Simulation summary

Calculations on TaAl$_{3}$ in I4/mmm (D022 structure, under a constant hydrostatic pressure of 4 GPa, in shear on (001) along [010], other stresses relaxed, stress and strain counted from the hydrostatic state) with r²SCAN yield a stiffness of the softest long-wavelength acoustic wave (at 14% shear strain) of 49.8 GPa and a stiffness of the softest long-wavelength acoustic wave (at 21% shear strain) of 21.2 GPa.
With r²SCAN, we obtain for CdSe in F-43m (in shear on (111) along [11-2], other stresses relaxed) a stiffness of the softest long-wavelength acoustic wave (at 42% shear strain) of 1.6 GPa.
Calculations on GaSb in F-43m (in tension along [100], other stresses relaxed) with r²SCAN yield a stiffness of the softest long-wavelength acoustic wave (at 25% tensile strain) of 4.4 GPa.
Calculations on HfB$_{2}$ in P6/mmm (AlB2-type structure, in shear on (0001) along [2-1-10], other stresses relaxed) with r²SCAN yield a stiffness of the softest long-wavelength acoustic wave (at 24.5% shear strain) of 27.7 GPa.
With r²SCAN, we obtain for Cu in Fm-3m (in tension along [211], other stresses relaxed) a stiffness of the softest long-wavelength acoustic wave (at 5% tensile strain) of 10.3 GPa and a stiffness of the softest long-wavelength acoustic wave (at 7.5% tensile strain) of 1.7 GPa.
Calculations on Ru in P6$_{3}$/mmc (in shear on (10-11) along [-12-10], other stresses relaxed) with r²SCAN yield a stiffness of the softest long-wavelength acoustic wave (at 10.5% shear strain) of 126.1 GPa.
With r²SCAN, we obtain for HfSi$_{2}$ in Cmcm (C49 structure, axes c < a < b, in tension along [001], other stresses relaxed) (remark: past the first instability in r2SCAN) a stiffness of the softest long-wavelength acoustic wave (at 12.5% tensile strain) of 33.4 GPa, a stiffness of the softest long-wavelength acoustic wave (at 15% tensile strain) of 19.8 GPa and a stiffness of the softest long-wavelength acoustic wave (at 22.5% tensile strain) of -77.8 GPa.
With r²SCAN, we obtain for Ni$_{2}$Al$_{3}$ in P-3m1 (D513 structure, in tension along [2-1-10], other stresses relaxed) (remark: past the first instability in r2SCAN) a stiffness of the softest long-wavelength acoustic wave (at 17.5% tensile strain) of 19.1 GPa and a stiffness of the softest long-wavelength acoustic wave (at 20% tensile strain) of 5.7 GPa.
With r²SCAN, we obtain for SiC in P6$_{3}$mc (6H polytype, in shear on (0001) along [1-100], other stresses relaxed) a stiffness of the softest long-wavelength acoustic wave (at 24.5% shear strain) of 50.4 GPa.
With r²SCAN, we obtain for BaF$_{2}$ in Fm-3m (fluorite-type structure, in shear on (001) along [110], other stresses relaxed) (remark: past the first instability in r2SCAN) a stiffness of the softest long-wavelength acoustic wave (at 24.5% shear strain) of 5.0 GPa.
With r²SCAN, we obtain for AlP in F-43m (in shear on (111) along [11-2], other stresses relaxed) a stiffness of the softest long-wavelength acoustic wave (at 35% shear strain) of 6.8 GPa.
With r²SCAN, we obtain for NbAl$_{3}$ in I4/mmm (D022 structure, under a constant hydrostatic pressure of 4 GPa, in tension along [001], other stresses relaxed, stress and strain counted from the hydrostatic state) (remark: past the first instability in r2SCAN) a stiffness of the softest long-wavelength acoustic wave (at 17.5% tensile strain) of 30.8 GPa, a stiffness of the softest long-wavelength acoustic wave (at 20% tensile strain) of 12.3 GPa and a stiffness of the softest long-wavelength acoustic wave (at 22.5% tensile strain) of 14.0 GPa.
With r²SCAN, we obtain for Ni$_{3}$Si in Pm-3m (L12 structure, in shear on (111) along [11-2], other stresses relaxed) (remark: past the first instability in r2SCAN) a stiffness of the softest long-wavelength acoustic wave (at 7% shear strain) of 60.8 GPa and a stiffness of the softest long-wavelength acoustic wave (at 14% shear strain) of 14.7 GPa.
Calculations on IrAl$_{3}$ in P6$_{3}$/mmc (Na3As-type structure, in shear on (0001) along [-12-10], other stresses relaxed) with r²SCAN (remark: past the first instability in r2SCAN) yield a stiffness of the softest long-wavelength acoustic wave (at 21% shear strain) of -14.1 GPa, a stiffness of the softest long-wavelength acoustic wave (at 24.5% shear strain) of -52.2 GPa and a stiffness of the softest long-wavelength acoustic wave (at 28% shear strain) of -255.1 GPa.
Calculations on BN in P6$_{3}$/mmc (layered hexagonal structure, in shear on (10-10) along [-12-10], other stresses relaxed) with r2SCAN+rVV10 yield a stiffness of the softest long-wavelength acoustic wave (at 1.4% shear strain) of 0.8 GPa.
Calculations on Al$_{3}$Sc in Pm-3m (L12 structure, in hydrostatic tension) with r²SCAN yield a stiffness of the softest long-wavelength acoustic wave (at 8% mean linear strain) of 28.2 GPa and a stiffness of the softest long-wavelength acoustic wave (at 10% mean linear strain) of 17.2 GPa.
With r²SCAN, we obtain for AlN in F-43m (in tension along [100], other stresses relaxed) (remark: past the first instability in r2SCAN) a stiffness of the softest long-wavelength acoustic wave (at 22.5% tensile strain) of -2.2 GPa, a stiffness of the softest long-wavelength acoustic wave (at 25% tensile strain) of -5.2 GPa and a stiffness of the softest long-wavelength acoustic wave (at 40% tensile strain) of -33.8 GPa.
Calculations on CoSi$_{2}$ in Fm-3m (fluorite-type structure, in tension along [211], other stresses relaxed) with r²SCAN (remark: past the first instability in r2SCAN) yield a stiffness of the softest long-wavelength acoustic wave (at 10% tensile strain) of 30.8 GPa, a stiffness of the softest long-wavelength acoustic wave (at 11.2% tensile strain) of 6.1 GPa, a stiffness of the softest long-wavelength acoustic wave (at 13.8% tensile strain) of 34.0 GPa and a stiffness of the softest long-wavelength acoustic wave (at 22.5% tensile strain) of 23.0 GPa.